Relaxed structures from a DFT study of interstitial O near the interface of Si2N2O on Si(001)

They can include metastable forms and reference structures, such as a clean host or a free molecule. Learned potentials proposed many of the starting structures, and made any amorphous part.

A periodic cell (H8N50O26Si161), relaxed in r2SCAN:
245
Lattice="11.5491 0 0 0 11.5491 0 -0.0578 0.2343 28.0609" pbc="T T T"
O 7.35 7.596 0.079
N 11.237 0.22 0.156
O 1.462 4.583 0.289
Si 6.462 0.063 0.704
Si 9.427 3.911 0.733
Si 1.318 0.117 0.83
Si 2.481 3.372 0.829
Si 1.513 7.605 0.948
Si 5.917 7.76 0.89
Si 9.628 0.068 0.98
Si 10.617 7.722 1.02
Si 5.245 4.097 1.333
N 3.558 4.491 1.514
Si 1.946 9.68 2.033
Si 9.859 5.797 2.14
Si 5.977 9.755 2.126
Si 5.813 1.942 2.179
Si 9.529 2.038 2.245
Si 2.509 5.822 2.24
Si 9.806 9.621 2.219
Si 1.777 1.835 2.384
Si 5.996 5.987 2.415
Si 3.937 9.777 3.41
Si 0.324 5.629 3.467
Si 3.862 1.885 3.559
Si 7.666 2.005 3.635
Si 7.982 5.889 3.604
Si 7.847 9.616 3.563
Si 0.148 9.697 3.6
Si 11.431 2.006 3.678
Si 4.131 6 3.843
Si 0.162 7.668 4.838
Si 3.946 3.888 4.906
Si 7.785 3.944 4.947
Si 3.903 11.577 4.945
Si 7.774 11.576 4.921
Si 0.036 0.047 4.982
Si 0.07 3.899 5.011
Si 7.846 7.767 5.004
Si 3.985 7.967 5.005
Si 1.98 0.061 6.31
Si 2.031 3.879 6.288
Si 5.847 3.917 6.288
Si 9.681 3.916 6.329
Si 9.794 7.741 6.3
Si 2.019 7.787 6.296
Si 5.846 11.587 6.288
Si 9.668 11.583 6.33
Si 5.899 7.822 6.358
Si 5.853 1.989 7.636
Si 2.01 5.817 7.621
Si 2.003 1.984 7.667
Si 9.679 1.982 7.667
Si 5.812 5.835 7.656
Si 9.684 5.825 7.682
Si 1.967 9.696 7.679
Si 5.866 9.726 7.718
Si 9.708 9.668 7.689
Si 0.061 1.992 9.011
Si 3.925 2.006 9.006
Si 7.752 1.993 9.021
Si 0.086 5.794 8.996
Si 3.89 5.808 9.023
Si 7.738 5.82 9.023
Si 3.905 9.708 9.036
Si 0.068 9.697 9.059
Si 7.775 9.709 9.067
Si 0.062 7.714 10.335
Si 3.878 7.743 10.34
Si 0.052 0.097 10.39
Si 3.899 0.117 10.383
Si 7.745 0.109 10.416
Si 0.054 3.892 10.408
Si 3.874 3.893 10.422
Si 7.729 3.892 10.415
Si 7.715 7.749 10.359
Si 9.669 7.715 11.647
Si 9.678 0.102 11.747
Si 1.974 0.161 11.742
Si 5.779 7.712 11.702
Si 1.968 7.751 11.703
Si 5.796 0.116 11.772
Si 1.947 3.89 11.822
Si 5.791 3.871 11.789
Si 9.667 3.885 11.772
Si 9.661 9.644 12.951
Si 1.938 9.733 12.961
Si 5.734 9.663 12.978
Si 5.79 5.805 13.113
Si 9.612 5.848 13.067
Si 1.956 5.864 13.119
Si 9.697 1.977 13.191
Si 1.927 1.993 13.272
Si 5.764 2.002 13.253
Si 7.696 9.524 14.2
Si 3.807 9.69 14.332
Si 0.026 9.82 14.284
Si -0.026 5.985 14.395
Si 7.766 1.93 14.533
Si 3.884 5.798 14.5
Si 7.71 5.76 14.476
Si -0.001 2.036 14.702
Si 3.824 1.98 14.706
Si 7.665 11.351 15.58
Si 7.604 7.735 15.731
Si 3.788 7.797 15.713
Si -0.017 7.993 15.67
Si 7.83 3.873 15.917
Si 0.004 4.186 15.855
Si 3.808 11.433 15.902
Si 11.439 11.488 15.943
Si 3.811 4.006 16.07
Si 9.552 8.217 16.908
Si 5.85 10.673 16.88
Si 1.858 7.865 17.07
Si 5.651 8.162 17.062
Si 5.879 3.666 17.21
Si 1.826 11.092 17.241
Si 9.353 11.109 17.162
Si 9.739 4.409 17.336
Si 1.8 4.644 17.317
O 9.234 1.003 17.983
N 1.677 6.307 18.014
N 1.905 9.44 17.975
N 9.083 9.585 18.053
N 6.031 2.183 18.246
H 10.091 3.346 18.304
O 5.301 7.261 18.434
O 1.505 3.493 18.47
Si 9.741 6.58 18.464
N 1.908 0.638 18.593
N 6.271 4.685 18.617
Si 6.109 0.482 18.703
N 8.229 7.152 19.091
Si 1.699 2.185 19.394
Si 5.468 5.965 19.422
Si 8.79 1.445 19.465
Si 6.587 3.249 19.491
Si 8.268 8.848 19.475
N 10.989 7.066 19.634
N 4.818 11.184 19.578
Si 3.285 0.325 19.708
Si 1.079 6.569 19.652
Si 1.632 9.455 19.676
N 7.437 0.47 19.862
N 8.19 3.006 19.938
H 7.878 6.67 19.914
O 6.783 9.374 19.942
N 3.335 2.027 19.968
N 4.068 5.125 19.988
O 0.053 9.667 20.012
N 2.07 7.909 20.33
O 10.058 1.139 20.422
N 2.494 10.619 20.616
Si 4.067 3.399 20.654
N 1.284 5.307 20.726
Si 10.817 8.421 20.715
Si 5.462 9.989 20.74
O 5.662 3.109 20.837
O 6.233 6.447 20.838
N 0.739 2.474 20.88
N 9.197 8.804 20.938
Si 2.937 5.459 21.213
N 4.689 8.56 21.426
Si 10.783 2.053 21.547
Si 7.408 0.341 21.577
Si 8.372 3.269 21.65
O 9.986 3.485 21.744
Si 1.256 3.898 21.713
N 2.974 3.863 21.84
Si 3.034 8.11 21.803
N 5.945 11.129 21.985
H 7.65 4.456 22.085
Si 5.862 7.421 22.116
O 11.49 8.223 22.186
Si 2.364 10.75 22.29
N 8.622 10.984 22.33
N 7.954 1.784 22.462
N 2.978 6.556 22.497
Si 8.628 9.3 22.472
N 7.135 8.435 22.756
O 0.983 11.352 22.827
O 3.535 11.7 22.785
N 2.563 9.231 22.991
Si 5.069 0.305 23.241
N 10.669 1.41 23.166
N 0.673 4.265 23.339
Si 9.046 0.735 23.384
N 5.073 2.023 23.376
H 5.938 2.545 23.408
N 5.293 6.364 23.475
Si 11.039 8.106 23.742
H 6.778 8.737 23.664
Si 0.697 1.034 23.845
N 2.068 2.09 23.874
O 7.795 5.975 23.919
N 10.402 6.537 23.88
N 9.681 9.172 23.908
Si 3.681 5.935 23.968
Si 3.739 2.567 24.256
Si 11.188 5.119 24.324
N 3.351 4.274 24.402
Si 1.738 3.64 24.554
Si 6.384 5.967 24.683
Si 2.189 9.346 24.653
Si 9.104 5.979 24.811
N 0.83 8.232 24.84
N 5.365 11.357 24.846
N 8.42 11.621 24.886
N 9.752 4.384 24.99
H 1.826 10.703 24.96
H 5.232 10.399 25.141
Si 9.107 10.086 25.253
O 0.415 0.653 25.395
O 6.285 4.53 25.415
N 3.153 6.743 25.397
O 3.467 9.241 25.734
N 0.562 5.56 25.758
O 6.335 7.174 25.785
N 3.927 2 25.917
Si 1.46 6.983 25.852
O 7.946 9.251 26.033
Si 5.279 0.975 26.103
N 6.705 1.992 26.205
N 1.368 3.163 26.189
O 8.843 6.765 26.209
N 9.663 1.775 26.328
O 10.267 10.514 26.31
Si 8.126 1.016 26.37
Si 9.566 3.468 26.421
Si 10.854 0.5 26.533
Si 7.622 7.776 26.573
Si 3.539 7.886 26.656
Si 6.642 3.647 26.76
Si 2.62 2.22 27.004
Si 0.578 4.412 27.041
N 8.199 3.934 27.414
N 1.963 7.659 27.36
O 5.318 11.709 27.526
O 2.196 0.734 27.581
N 10.635 4.005 27.626
H 10.192 8.032 27.648
O 5.481 4.127 27.781
O 4.66 7.934 27.81
N 8.049 0.319 28.01

A periodic cell (H8N50O26Si161, charge -2), relaxed in r2SCAN:
245
Lattice="11.5491 0 0 0 11.5491 0 -0.0578 0.2343 28.0609" pbc="T T T"
O 7.364 7.227 0.004
N 11.324 0.257 0.162
N 3.495 3.335 0.329
Si 6.563 0.053 0.715
Si 9.497 3.915 0.704
Si 5.859 7.204 0.667
Si 1.382 0.348 0.895
Si 5.086 3.665 0.949
Si 1.373 7.77 0.881
Si 9.707 0.127 0.996
Si 10.489 7.815 0.992
Si 2.075 4.033 1.123
O 5.572 8.658 1.254
Si 1.909 9.828 2.026
Si 5.815 1.847 2.147
Si 9.649 5.869 2.065
Si 9.752 9.691 2.245
Si 5.936 9.919 2.23
Si 9.536 2.09 2.253
Si 5.62 5.583 2.253
Si 1.932 5.995 2.345
Si 1.675 2.108 2.406
Si 3.864 9.888 3.45
Si 3.796 1.969 3.508
Si 7.682 5.814 3.455
Si 7.64 2.022 3.603
Si 11.489 5.8 3.589
Si 7.804 9.656 3.6
Si 0.097 9.762 3.604
Si 11.367 2.061 3.738
Si 3.829 5.976 3.683
Si 7.704 0.069 4.936
Si 3.829 3.935 4.887
Si 7.692 3.958 4.924
Si 7.684 7.718 4.92
Si -0.008 7.786 4.922
Si 3.88 7.955 4.911
Si 3.794 0.132 4.958
Si 11.511 0.094 5.011
Si 11.486 3.97 5.046
Si 1.896 0.114 6.338
Si 5.756 0.095 6.277
Si 9.586 0.073 6.349
Si 1.926 3.927 6.287
Si 5.75 3.964 6.259
Si 1.935 7.814 6.271
Si 5.772 7.825 6.307
Si 9.611 7.77 6.298
Si 9.563 3.954 6.354
Si 5.766 2.038 7.624
Si 1.938 5.862 7.617
Si 5.741 5.868 7.64
Si 1.913 2.037 7.679
Si 9.595 2.017 7.681
Si 9.596 5.866 7.691
Si 1.904 9.721 7.659
Si 5.763 9.744 7.666
Si 9.581 9.691 7.677
Si -0.019 2.027 9.024
Si 3.851 2.042 9.006
Si 7.665 2.026 9.024
Si 0.012 5.829 8.992
Si 3.824 5.834 9.018
Si 7.655 5.849 9.026
Si -0.018 9.706 9.021
Si 3.834 9.731 9.026
Si 7.665 9.733 9.051
Si 0.007 7.746 10.336
Si 3.831 7.77 10.338
Si -0.009 0.106 10.373
Si 3.841 0.138 10.372
Si 7.666 0.128 10.409
Si -0.001 3.928 10.414
Si 3.82 3.922 10.426
Si 7.669 3.921 10.421
Si 7.65 7.778 10.361
Si 9.615 7.737 11.644
Si 9.618 0.113 11.725
Si 1.92 0.177 11.727
Si 5.726 7.729 11.708
Si 1.923 7.769 11.698
Si 5.736 0.137 11.767
Si 1.899 3.909 11.818
Si 5.74 3.889 11.789
Si 9.616 3.903 11.768
Si 9.624 9.664 12.949
Si 5.7 9.683 12.983
Si 1.912 9.754 12.954
Si 5.753 5.819 13.114
Si 1.932 5.877 13.116
Si 9.582 5.865 13.063
Si 5.726 2.014 13.25
Si 9.664 1.987 13.174
Si 1.895 2.006 13.264
Si 7.668 9.546 14.21
Si 3.779 9.701 14.341
Si 0.003 9.823 14.277
Si 11.504 5.986 14.393
Si 7.739 1.937 14.527
Si 3.859 5.8 14.514
Si 7.683 5.774 14.473
Si -0.03 2.036 14.697
Si 3.797 1.989 14.714
Si 7.659 11.373 15.595
Si 7.601 7.747 15.728
Si 3.784 7.803 15.715
Si -0.018 7.992 15.661
Si 0.009 4.176 15.848
Si 7.832 3.881 15.899
Si 3.804 11.449 15.911
Si 11.441 11.487 15.939
Si 3.814 4.002 16.086
Si 9.562 8.212 16.899
Si 5.847 10.679 16.888
Si 1.859 7.857 17.068
Si 5.654 8.174 17.052
Si 5.905 3.647 17.208
Si 1.83 11.093 17.242
Si 9.369 11.106 17.155
Si 9.744 4.413 17.313
Si 1.806 4.633 17.313
O 9.293 0.99 18.005
N 1.68 6.295 18.024
N 1.914 9.437 17.976
N 9.1 9.58 18.053
N 6.09 2.173 18.264
H 10.076 3.353 18.291
O 5.318 7.244 18.416
O 1.509 3.487 18.484
Si 9.763 6.573 18.453
N 1.92 0.628 18.612
N 6.33 4.671 18.613
Si 6.152 0.474 18.719
N 8.253 7.142 19.087
Si 1.731 2.181 19.402
Si 5.505 5.949 19.391
Si 8.85 1.428 19.485
Si 6.652 3.245 19.495
Si 8.296 8.836 19.467
N 11.007 7.043 19.649
N 4.853 11.193 19.61
Si 3.308 0.313 19.712
Si 1.096 6.547 19.664
Si 1.646 9.447 19.672
N 7.495 0.452 19.878
N 4.104 5.099 19.945
H 7.911 6.66 19.913
O 6.812 9.364 19.934
N 3.376 2.02 19.952
N 8.249 2.987 19.966
O 0.066 9.659 20.004
N 2.086 7.9 20.329
O 10.12 1.132 20.45
Si 4.122 3.384 20.633
N 2.513 10.602 20.619
N 1.321 5.285 20.747
Si 10.838 8.409 20.709
Si 5.507 9.989 20.74
O 5.714 3.106 20.835
O 6.257 6.44 20.81
N 0.807 2.457 20.924
N 9.217 8.78 20.94
Si 2.988 5.44 21.177
N 4.719 8.564 21.403
Si 7.49 0.311 21.592
Si 10.851 2.032 21.587
Si 8.437 3.235 21.677
O 10.05 3.461 21.787
Si 1.335 3.88 21.756
N 3.051 3.855 21.833
Si 3.07 8.099 21.782
N 6.027 11.098 21.994
H 7.691 4.406 22.105
Si 5.891 7.424 22.076
O -0.024 8.245 22.179
Si 2.426 10.725 22.297
N 8.707 10.953 22.342
N 8.038 1.746 22.491
N 3.05 6.54 22.451
Si 8.664 9.269 22.482
N 7.155 8.433 22.736
O 3.614 11.679 22.74
O 1.074 11.347 22.879
N 2.619 9.204 23
Si 5.137 0.276 23.233
N 10.761 1.381 23.207
Si 9.135 0.69 23.412
N 5.172 1.99 23.367
H 6.054 2.482 23.409
N 0.817 4.237 23.413
N 5.355 6.351 23.423
Si 11.083 8.075 23.73
H 6.803 8.697 23.657
O 7.938 5.97 23.767
Si 0.816 1.039 23.891
N 2.203 2.08 23.934
Si 3.744 5.917 23.922
N 10.544 6.472 23.851
N 9.694 9.092 23.928
Si 3.88 2.562 24.285
N 3.503 4.265 24.394
Si 11.318 5.079 24.388
Si 6.529 5.961 24.549
Si 1.896 3.634 24.631
Si 9.21 5.903 24.718
Si 2.251 9.309 24.666
N 0.838 8.256 24.848
N 5.406 11.331 24.84
N 8.51 11.549 24.907
N 9.867 4.321 24.951
H 1.938 10.676 24.985
H 5.241 10.384 25.157
O 6.514 4.505 25.251
N 3.086 6.73 25.281
Si 9.21 10.028 25.298
O 0.589 0.685 25.456
O 6.519 7.208 25.595
Si 1.431 6.98 25.839
O 3.53 9.173 25.76
N 0.594 5.538 25.861
N 4.124 2.059 25.956
Si 5.423 0.968 26.083
N 6.863 1.963 26.11
O 8.961 6.671 26.125
O 8.125 9.197 26.193
N 9.802 1.741 26.271
N 1.632 3.253 26.302
O 10.43 10.496 26.272
Si 8.261 0.994 26.36
Si 9.76 3.436 26.41
Si 10.983 0.485 26.542
Si 7.754 7.671 26.538
Si 6.87 3.626 26.599
Si 3.533 7.752 26.58
Si 2.936 2.439 27.129
Si 0.786 4.425 27.237
N 8.375 3.891 27.327
N 1.974 7.622 27.353
O 4.732 7.33 27.51
O 5.467 11.697 27.494
O 5.793 4.203 27.614
H 10.003 8.169 27.644
N 10.782 3.967 27.666
O 2.389 1.024 27.767
N 8.155 0.349 28.004

A periodic cell (H8N50O26Si161, charge -2), relaxed in r2SCAN:
245
Lattice="11.5491 0 0 0 11.5491 0 -0.0578 0.2343 28.0609" pbc="T T T"
O 7.351 7.46 0.095
N 11.306 0.23 0.15
O 1.395 4.895 0.271
N 3.5 3.292 0.398
Si 9.498 3.887 0.679
Si 6.534 11.479 0.691
Si 1.366 0.32 0.888
Si 5.108 3.674 0.95
Si 5.887 7.614 0.874
Si 1.407 7.732 0.942
Si 9.688 0.08 0.985
Si 10.532 7.781 1.009
Si 2.252 4.029 1.399
Si 1.912 9.802 2.032
Si 5.822 1.792 2.124
Si 9.689 5.836 2.066
Si 5.962 9.637 2.096
Si 9.534 2.055 2.233
Si 5.621 5.695 2.205
Si 9.769 9.653 2.246
Si 1.68 2.039 2.44
Si 2.053 6.047 2.544
Si 7.697 5.808 3.428
Si 3.917 9.771 3.378
Si 3.824 1.93 3.511
Si 7.642 1.988 3.589
Si 11.526 5.787 3.622
Si 7.799 9.613 3.561
Si 0.107 9.748 3.615
Si 11.359 2.032 3.745
Si 3.953 5.979 3.812
Si 3.859 0.05 4.904
Si 3.864 3.888 4.912
Si 7.695 3.94 4.898
Si 7.715 7.701 4.917
Si 0.009 7.776 4.94
Si 7.718 11.576 4.91
Si 11.522 0.072 5.022
Si 3.938 7.96 4.985
Si 11.5 3.943 5.054
Si 1.944 0.077 6.302
Si 5.787 0.065 6.272
Si 1.946 3.902 6.291
Si 5.781 3.938 6.274
Si 9.564 3.937 6.342
Si 1.959 7.796 6.285
Si 5.832 7.832 6.348
Si 9.628 7.763 6.311
Si 9.592 11.593 6.343
Si 5.789 2.009 7.624
Si 1.952 5.839 7.621
Si 5.764 5.852 7.647
Si 1.941 1.999 7.661
Si 9.602 1.996 7.669
Si 9.605 5.847 7.688
Si 1.924 9.709 7.661
Si 5.804 9.745 7.697
Si 9.594 9.68 7.693
Si -0.001 2.006 9.005
Si 3.87 2.027 9
Si 7.683 2.01 9.028
Si 0.023 5.814 8.992
Si 3.841 5.823 9.019
Si 7.673 5.837 9.035
Si 0.002 9.7 9.025
Si 3.855 9.723 9.028
Si 7.693 9.734 9.081
Si 0.018 7.735 10.335
Si 3.843 7.76 10.338
Si 0.003 0.1 10.375
Si 3.856 0.13 10.375
Si 7.687 0.128 10.428
Si 0.011 3.909 10.404
Si 3.833 3.908 10.423
Si 7.683 3.909 10.424
Si 7.665 7.768 10.37
Si 9.629 7.735 11.649
Si 9.637 0.115 11.74
Si 1.933 0.175 11.728
Si 5.737 7.725 11.711
Si 1.933 7.766 11.698
Si 5.748 0.136 11.774
Si 1.911 3.905 11.813
Si 5.751 3.884 11.79
Si 9.63 3.897 11.767
Si 5.708 9.68 12.984
Si 9.634 9.662 12.955
Si 1.918 9.751 12.955
Si 5.761 5.816 13.116
Si 1.938 5.875 13.113
Si 9.591 5.862 13.063
Si 9.674 1.991 13.185
Si 1.902 2.006 13.264
Si 5.734 2.016 13.254
Si 7.674 9.549 14.214
Si 3.787 9.702 14.34
Si 0.011 9.828 14.283
Si 11.51 5.99 14.392
Si 7.745 1.946 14.533
Si 3.864 5.805 14.513
Si 7.69 5.779 14.476
Si -0.02 2.045 14.702
Si 3.804 1.996 14.714
Si 7.662 11.379 15.596
Si 3.79 7.808 15.719
Si 7.602 7.752 15.734
Si -0.015 7.996 15.664
Si 7.832 3.892 15.908
Si 0.012 4.186 15.851
Si 3.807 11.453 15.906
Si 11.443 11.496 15.941
Si 3.815 4.011 16.086
Si 9.563 8.225 16.901
Si 5.849 10.692 16.891
Si 1.863 7.87 17.068
Si 5.656 8.184 17.062
Si 5.901 3.672 17.217
Si 1.834 11.107 17.238
Si 9.368 11.121 17.16
Si 9.747 4.424 17.318
Si 1.809 4.651 17.312
O 9.286 1.009 18.004
N 1.692 6.31 18.026
N 1.916 9.45 17.974
N 9.099 9.593 18.056
N 6.084 2.195 18.266
H 10.081 3.366 18.299
O 5.322 7.271 18.438
O 1.506 3.515 18.489
Si 9.765 6.585 18.455
N 1.933 0.658 18.594
N 6.311 4.694 18.628
Si 6.15 0.495 18.717
N 8.255 7.154 19.092
Si 1.73 2.203 19.396
Si 5.505 5.979 19.42
Si 8.843 1.455 19.483
Si 6.64 3.264 19.503
Si 8.294 8.85 19.47
N 11.016 7.051 19.643
N 4.854 11.214 19.609
Si 3.313 0.343 19.702
Si 1.11 6.562 19.666
Si 1.651 9.46 19.669
N 7.49 0.478 19.875
H 7.92 6.675 19.922
O 6.813 9.386 19.943
N 3.373 2.051 19.954
N 8.239 3.013 19.97
N 4.108 5.14 19.995
O 0.071 9.666 20.008
N 2.098 7.917 20.334
O 10.113 1.158 20.447
N 2.509 10.632 20.6
Si 4.116 3.413 20.651
Si 10.842 8.413 20.706
Si 5.506 10.014 20.749
O 5.707 3.122 20.845
N 1.331 5.313 20.763
O 6.265 6.473 20.838
N 0.8 2.476 20.913
N 9.223 8.789 20.938
Si 2.989 5.472 21.232
N 4.718 8.591 21.431
Si 7.482 0.339 21.589
Si 10.843 2.058 21.584
Si 8.429 3.261 21.682
Si 1.334 3.892 21.746
O 10.043 3.488 21.781
Si 3.063 8.132 21.799
N 3.046 3.874 21.858
N 6.018 11.137 21.998
H 7.695 4.438 22.124
Si 5.897 7.455 22.107
O -0.018 8.228 22.172
Si 2.41 10.78 22.271
N 8.708 10.979 22.322
N 8.027 1.771 22.492
N 3.031 6.582 22.508
Si 8.673 9.296 22.471
O 3.599 0.19 22.703
N 7.157 8.479 22.745
O 1.063 11.419 22.844
N 2.586 9.263 22.982
Si 5.113 0.327 23.223
N 10.742 1.416 23.209
Si 9.122 0.71 23.407
N 5.153 2.039 23.389
H 6.034 2.532 23.438
N 0.786 4.238 23.385
N 5.354 6.401 23.468
H 6.784 8.811 23.636
Si 11.08 8.079 23.722
O 7.9 6.045 23.849
N 10.478 6.502 23.846
Si 0.801 1.083 23.891
N 9.716 9.124 23.903
N 2.187 2.123 23.956
Si 3.748 5.982 23.986
Si 3.86 2.61 24.312
Si 11.268 5.101 24.312
N 3.474 4.319 24.417
Si 1.87 3.686 24.64
Si 6.49 5.957 24.613
Si 2.184 9.358 24.638
Si 9.181 5.944 24.782
N 0.856 8.222 24.825
N 5.352 11.356 24.825
N 9.839 4.347 24.95
N 8.472 11.541 24.883
H 1.78 10.696 24.956
H 5.144 10.413 25.127
O 6.491 4.453 25.214
Si 9.183 10.027 25.27
N 3.178 6.78 25.406
O 0.553 0.722 25.452
N 0.61 5.557 25.745
O 3.461 9.284 25.714
O 6.426 7.094 25.779
Si 1.484 6.996 25.865
N 4.102 2.093 25.982
Si 5.38 0.971 26.087
N 6.83 1.942 26.129
O 8.063 9.178 26.102
O 8.92 6.688 26.204
N 9.751 1.714 26.259
N 1.63 3.281 26.322
O 10.398 10.49 26.253
Si 8.219 0.956 26.355
Si 9.705 3.405 26.376
Si 10.952 0.478 26.534
Si 6.836 3.61 26.591
Si 7.695 7.691 26.603
Si 3.532 7.941 26.654
Si 0.671 4.451 27.069
Si 2.915 2.454 27.166
N 8.343 3.884 27.316
N 1.964 7.71 27.373
O 5.428 11.659 27.473
N 10.758 3.902 27.612
O 5.755 4.22 27.584
H 10.077 8.154 27.649
O 4.707 7.998 27.727
O 2.358 1.025 27.758
N 8.13 0.276 27.987

A periodic cell (H8N50O26Si161), relaxed in r2SCAN:
245
Lattice="11.5491 0 0 0 11.5491 0 -0.0578 0.2343 28.0609" pbc="T T T"
O 7.33 7.576 0.08
N 11.253 0.119 0.175
Si 6.507 0.026 0.719
N 2.453 2.524 0.655
Si 9.544 3.966 0.764
Si 1.327 11.412 0.788
Si 1.374 7.566 0.916
Si 5.891 7.741 0.877
Si 9.652 0.072 0.999
Si 2.865 4.16 1.017
Si 10.504 7.779 1.016
Si 5.242 3.985 1.18
Si 2.006 1.654 2.125
Si 1.903 9.534 2.076
Si 5.97 9.724 2.135
Si 5.877 1.918 2.157
Si 9.618 2.069 2.222
Si 9.679 5.886 2.152
Si 5.795 5.914 2.337
Si 9.763 9.651 2.27
Si 1.965 5.797 2.43
Si 3.916 9.729 3.407
Si 3.921 1.856 3.522
Si 0.073 2.066 3.485
Si 7.731 2.03 3.599
Si 7.782 5.901 3.58
Si 7.81 9.629 3.597
Si 0.11 9.711 3.631
Si 11.529 5.761 3.653
Si 3.899 5.94 3.721
Si 0.083 0.132 4.904
Si 7.77 0.061 4.909
Si 3.898 3.866 4.866
Si 7.748 3.953 4.929
Si 3.896 11.557 4.927
Si 0.03 3.867 4.985
Si 0.034 7.757 4.957
Si 7.762 7.766 5.009
Si 3.917 7.889 4.96
Si 1.977 0.073 6.293
Si 9.691 0.08 6.275
Si 1.993 3.885 6.264
Si 5.803 3.921 6.258
Si 9.647 3.898 6.312
Si 1.973 7.788 6.303
Si 5.82 7.803 6.343
Si 5.835 11.596 6.272
Si 9.683 7.771 6.357
Si 5.81 1.999 7.62
Si 1.985 5.814 7.616
Si 5.782 5.825 7.649
Si 1.974 1.994 7.654
Si 9.643 1.985 7.665
Si 9.662 5.813 7.678
Si 1.946 9.709 7.669
Si 5.824 9.726 7.693
Si 9.67 9.724 7.681
Si 0.033 1.999 9.003
Si 3.892 2.017 9.001
Si 7.712 1.995 9.011
Si 0.063 5.793 8.993
Si 3.866 5.808 9.02
Si 7.713 5.81 9.015
Si 0.041 9.706 9.044
Si 3.879 9.723 9.031
Si 7.736 9.733 9.05
Si 0.045 7.721 10.324
Si 3.862 7.752 10.329
Si 7.705 7.757 10.335
Si 0.028 0.103 10.383
Si 3.873 0.128 10.381
Si 7.704 0.118 10.415
Si 0.034 3.894 10.407
Si 3.853 3.898 10.424
Si 7.705 3.89 10.413
Si 9.652 7.721 11.637
Si 9.651 0.106 11.738
Si 1.95 0.167 11.741
Si 5.769 7.72 11.687
Si 1.953 7.758 11.696
Si 5.767 0.126 11.777
Si 1.928 3.893 11.824
Si 5.772 3.874 11.791
Si 9.648 3.886 11.77
Si 9.647 9.649 12.947
Si 1.926 9.738 12.96
Si 5.722 9.666 12.975
Si 5.78 5.814 13.106
Si 1.944 5.871 13.117
Si 9.599 5.854 13.061
Si 9.681 1.978 13.19
Si 1.913 1.996 13.275
Si 5.747 2.008 13.259
Si 7.685 9.53 14.201
Si 3.798 9.69 14.332
Si 0.014 9.823 14.283
Si 11.511 5.992 14.392
Si 7.753 1.934 14.536
Si 3.877 5.802 14.498
Si 7.699 5.766 14.474
Si -0.014 2.038 14.703
Si 3.812 1.983 14.712
Si 7.661 11.355 15.585
Si 7.6 7.74 15.733
Si 3.785 7.798 15.716
Si -0.022 7.997 15.672
Si 7.826 3.88 15.917
Si 0 4.192 15.853
Si 3.808 11.432 15.904
Si 11.438 11.489 15.947
Si 3.813 4.009 16.074
Si 9.549 8.22 16.913
Si 5.85 10.677 16.893
Si 1.857 7.864 17.076
Si 5.649 8.164 17.067
Si 5.884 3.665 17.223
Si 1.831 11.089 17.245
Si 9.352 11.113 17.167
Si 9.738 4.416 17.336
Si 1.801 4.647 17.316
O 9.236 1.003 17.994
N 1.682 6.306 18.02
N 1.913 9.438 17.979
N 9.082 9.588 18.056
N 6.045 2.183 18.257
H 10.086 3.347 18.298
O 5.306 7.258 18.437
O 1.505 3.493 18.464
Si 9.749 6.584 18.472
N 1.925 0.64 18.59
N 6.278 4.682 18.629
Si 6.125 0.483 18.722
N 8.239 7.158 19.1
Si 1.712 2.187 19.39
Si 5.478 5.967 19.431
Si 8.802 1.446 19.48
Si 6.598 3.247 19.505
Si 8.273 8.855 19.484
N 11.002 7.059 19.642
N 4.836 11.194 19.601
Si 3.299 0.331 19.71
Si 1.095 6.563 19.667
Si 1.65 9.453 19.684
N 7.451 0.473 19.884
N 8.202 3.009 19.949
H 7.888 6.676 19.923
N 3.348 2.037 19.963
N 4.085 5.127 20.008
O 6.79 9.383 19.959
O 0.069 9.664 20.012
N 2.086 7.905 20.34
O 10.074 1.144 20.432
N 2.513 10.623 20.615
Si 4.083 3.399 20.668
N 1.31 5.303 20.745
Si 10.827 8.422 20.714
O 6.248 6.457 20.84
Si 5.475 10.004 20.771
N 0.761 2.47 20.876
O 5.675 3.097 20.854
N 9.209 8.816 20.941
Si 2.959 5.457 21.242
N 4.7 8.568 21.447
Si 7.423 0.352 21.603
Si 10.804 2.063 21.553
Si 8.389 3.275 21.661
O 10.003 3.493 21.745
Si 1.29 3.879 21.72
Si 3.045 8.11 21.818
N 3.005 3.859 21.866
N 5.957 11.151 22.017
H 7.666 4.462 22.094
Si 5.877 7.425 22.122
O 11.498 8.219 22.182
Si 2.386 10.762 22.289
N 8.636 10.99 22.357
N 7.978 1.793 22.481
N 3.003 6.558 22.525
Si 8.643 9.304 22.479
N 7.141 8.453 22.755
O 1.006 11.387 22.799
O 3.56 11.7 22.801
N 2.559 9.24 22.988
N 10.695 1.426 23.173
Si 5.083 0.321 23.288
N 0.692 4.205 23.33
Si 9.081 0.746 23.398
N 5.085 2.035 23.491
H 5.944 2.567 23.505
N 5.331 6.343 23.477
Si 11.055 8.098 23.738
H 6.775 8.771 23.655
Si 0.728 1.043 23.85
N 2.11 2.085 23.926
O 7.874 6.024 23.903
N 10.448 6.522 23.891
N 9.693 9.159 23.912
Si 3.716 5.943 24.004
Si 11.232 5.099 24.298
Si 3.751 2.572 24.383
N 3.369 4.286 24.467
Si 1.749 3.648 24.602
Si 2.177 9.359 24.646
Si 6.457 5.955 24.655
Si 9.159 5.97 24.836
N 0.841 8.22 24.829
H 1.786 10.707 24.928
N 5.379 11.377 24.894
N 8.494 11.645 24.921
N 9.829 4.381 25.036
H 5.226 10.425 25.202
O 6.467 4.489 25.339
Si 9.126 10.073 25.261
O 0.408 0.607 25.377
N 3.192 6.801 25.407
N 0.707 5.477 25.661
O 3.45 9.303 25.733
Si 1.495 6.974 25.83
O 6.364 7.128 25.791
O 7.948 9.239 26.026
N 3.918 2.006 26.073
Si 5.308 0.999 26.158
N 6.77 1.991 26.245
N 1.378 3.058 26.22
O 8.876 6.761 26.227
O 10.292 10.464 26.322
Si 8.197 1.033 26.405
N 9.753 1.784 26.418
Si 10.889 0.446 26.548
Si 9.766 3.49 26.495
Si 7.636 7.76 26.576
Si 6.82 3.658 26.715
Si 3.508 7.959 26.663
Si 0.825 4.426 27.047
Si 2.507 2.042 27.096
N 1.913 7.744 27.343
N 8.365 3.951 27.426
O 2.161 0.48 27.501
O 5.365 11.685 27.551
N 10.852 4.13 27.718
O 5.646 4.194 27.671
H 10.03 8.131 27.666
O 2.087 5.122 27.783
O 4.642 7.997 27.797
N 8.09 0.298 28.027
